HfNb3Mo2N6 (No. 156), O dopant on a N site (site 5 of 6), 16.7% O doping by PBEsol+U => electronic DOS in a window of about ±0.4 eV centered on the Fermi energy 0.432 states/eV per atom
Ca4Zn2Al (No. 166) by BLYP => electronic DOS in a window of about ±0.4 eV centered on the Fermi energy 0.685 states/eV per atom
Pd10Au2SbAs (No. 139) by SCAN => electronic DOS in a window of about ±0.4 eV centered on the Fermi energy 0.505 states/eV per atom
YCu3O4 (No. 223) by rMS-RPBEl => electronic DOS in a window of about ±0.4 eV centered on the Fermi energy 0.387 states/eV per atom
Zr2PdGe2 (No. 12), Sn dopant on a Ge site (next to 1 Ge, 3 Pd and 5 Zr), 1 of 12 replaced by vdW-DF3-opt1 => electronic DOS in a window of about ±0.4 eV centered on the Fermi energy 0.520 states/eV per atom
Ca2Pt7ZnP3 (No. 119) by rev-vdW-DF2 => electronic DOS in a window of about ±0.4 eV centered on the Fermi energy 0.323 states/eV per atom
Hf3Zr3FeBi2 (No. 157), Ti dopant on a Zr site, 1 of 9 replaced by r2SCAN+SOC => electronic DOS in a window of about ±0.4 eV centered on the Fermi energy 0.758 states/eV per atom
TaNbMoP3 (No. 38) by r2SCAN+SOC => electronic DOS in a window of about ±0.4 eV centered on the Fermi energy 0.288 states/eV per atom
PtAu4 (I4/m) by DFT-HSE06 => electronic DOS in a window of about ±0.4 eV centered on the Fermi energy 0.264 states/eV per atom
Zr3V2C5 (No. 166), neutral C vacancy (next to 6 V), 40 atoms per supercell by WC => electronic DOS in a window of about ±0.4 eV centered on the Fermi energy 0.343 states/eV per atom
CoNiGe4 (No. 69), Si dopant on a Ge site, 1 of 16 replaced by DFT-HSE06 => electronic DOS in a window of about ±0.4 eV centered on the Fermi energy 0.248 states/eV per atom
Zr3Fe2Si3 (Cmcm) by DFT-r2SCAN => electronic DOS in a window of about ±0.4 eV centered on the Fermi energy 0.762 states/eV per atom
YPt9Ga2 (No. 123), neutral Pt vacancy (site 2 of 4), 24 atoms per supercell by DFT-r2SCAN => electronic DOS in a window of about ±0.4 eV centered on the Fermi energy 0.556 states/eV per atom
Y2Pt3AuAl4 (P-4m2), Pd substituting for Pt (4-fold site), 1 in 12 by v2-sregTM => electronic DOS in a window of about ±0.4 eV centered on the Fermi energy 0.590 states/eV per atom
Cu3Sn (No. 194), Ni dopant on a Cu site, 1 of 18 replaced by DFT-PBEsol => electronic DOS in a window of about ±0.4 eV centered on the Fermi energy 0.298 states/eV per atom
Cu3AsS4 (No. 121), Cd dopant on an As site, 1 of 4 replaced by r2SCAN+SOC => electronic DOS in a window of about ±0.4 eV centered on the Fermi energy 0.433 states/eV per atom
TaAg2 (No. 191) by vdW-DF-C09 => electronic DOS in a window of about ±0.4 eV centered on the Fermi energy 0.375 states/eV per atom
γ-Ti3O5 (No. 15), W dopant on a Ti site (site 1 of 2), 16.7% W doping by DFT-r2SCAN (remark: doubtful: a missing or small moment may come from starting with too little spin, or none) => electronic DOS in a window of about ±0.4 eV centered on the Fermi energy 0.436 states/eV per atom
WMo2VSe8 (No. 25), neutral W on the Se site (next to 2 Mo and 1 V), 24 atoms per supercell by r2SCAN+rVV10 => electronic DOS in a window of about ±0.4 eV centered on the Fermi energy 0.070 states/eV per atom
IrCu2In3 (No. 12) by DFT-r2SCAN => electronic DOS in a window of about ±0.4 eV centered on the Fermi energy 0.301 states/eV per atom
IrIn8O8 (No. 139), Ge dopant on an In site (site 2 of 2), 1 of 16 replaced by DFT-r2SCAN => electronic DOS in a window of about ±0.4 eV centered on the Fermi energy 0.224 states/eV per atom, spin polarization near EF -11.77 %, net spin magnetic moment per cell 0.982 μB, max. atomic spin moment ms 0.044 μB
HfN (P63/mmc) by DFT-r2SCAN => electronic DOS in a window of about ±0.4 eV centered on the Fermi energy 0.236 states/eV per atom
Y3In4 (No. 148), Cd dopant on an In site (8-fold site), 1 of 16 replaced by DFT-r2SCAN => electronic DOS in a window of about ±0.4 eV centered on the Fermi energy 0.592 states/eV per atom
Sc4PtPd2Zn (No. 166), Hf dopant on a Sc site (14-fold site), 1 of 16 replaced by DFT-HSE06 => electronic DOS in a window of about ±0.4 eV centered on the Fermi energy 0.519 states/eV per atom
A15 Nb3Pt, Pb dopant on a Nb site, 4.17% Pb doping by DFT-HSE06 => electronic DOS in a window of about ±0.4 eV centered on the Fermi energy 0.714 states/eV per atom
Co2AlSi2 (No. 164), Be dopant on a Si site, 25% Be doping by rSCAN => electronic DOS in a window of about ±0.4 eV centered on the Fermi energy 0.581 states/eV per atom
CuZn2Al (I4/mmm) by DFT-HSE06 => electronic DOS in a window of about ±0.4 eV centered on the Fermi energy 0.271 states/eV per atom
Fe7Co (P-6m2), Mn substituting for Fe (site 2 of 4), 3.57% Mn by DFT-PBEsol (remark: doubtful: it relaxed to a cell whose proportions differ from the given one's by over 8%) => electronic DOS in a window of about ±0.4 eV centered on the Fermi energy 1.249 states/eV per atom, spin polarization near EF 2.76 %, net spin magnetic moment per cell 2.516 μB, max. atomic spin moment ms 1.312 μB
Ta2W3MoN6 (No. 8), neutral O in an interstitial position, 36 atoms per supercell by DFT-HSE06 => electronic DOS in a window of about ±0.4 eV centered on the Fermi energy 0.314 states/eV per atom
Ca2HfIr3 (No. 194) by rMS-RPBEl => electronic DOS in a window of about ±0.4 eV centered on the Fermi energy 0.653 states/eV per atom
Ti2Ni (Fd-3m), In substituting for Ti (6-fold site), 1 in 16 by rMS-RPBEl => electronic DOS in a window of about ±0.4 eV centered on the Fermi energy 1.217 states/eV per atom
Ba3Au4Al4 (I-42m) by DFT-PBEsol => electronic DOS in a window of about ±0.4 eV centered on the Fermi energy 0.644 states/eV per atom